Calculations on IrRh2Sn (I4/mmm) with GGA-PBEsol yield a density of states within about 0.2 eV of the Fermi level of 1.176 states/eV per atom and a mean Fermi velocity of 2.183 10⁵ m/s.
With PBE+D3(BJ), we obtain for AlGaCl6 (C2) a volume of 22.8 Å³/atom.
With r²SCAN, we obtain for a Mg3SSe2(10-10) slab (P-3m1) (9.8 Å slab) a mean distance to the nearest neighbour of 2.497 Å, a distance between the film's outermost nuclei of 9.059 Å and a shortest distance between two atoms of 2.335 Å.
With GGA-PBE, we obtain for a sheet of CdI2-type FeBr2 (P-3m1) (5 layers) a net magnetic moment of 1.33 μB/atom.
Calculations on Al substituting for Si (site 1 of 2) in MgSiO3 (Imm2) (25% Al) with GGA-PBE yield a calculated widest gap near the Fermi level of 4.410 eV and a calculated gap between filled and empty levels of 0.000 eV. In experiments on undoped MgSiO3 (enstatite, Pbca), the band gap is 8.8 eV (300 K, normal-incidence specular reflectance).
With EAM (force field), we obtain for a PtPd(110) slab (I4_1/amd) (8.4 Å slab) a surface energy of 2.20 J/m2.
With GGA-PBEsol, we obtain for the C_B defect (9-fold site) in Ta3B4 (Immm) (substituted fraction x = 1/20) a density of states within about 0.4 eV of the Fermi level of 0.281 states/eV per atom.
Calculations on a neutral Zn vacancy in Mg2ZnO3 (P-3m1) (under +3% of biaxial strain in the (0001) plane ({111} on the underlying cubic axes), 24-atom cell) with LAK yield a net spin moment of the cell of 2 μB and a largest spin moment on one atom of 0.202 μB.